First-principles data

Crystal  Space group  Case  Method  E_form [eV]
Ca1 Sr4 Te5  I4/mmm, no. 139  neutral Te_i center, 30-atom supercell, elemental reference states  DFT (r2SCAN)  1.99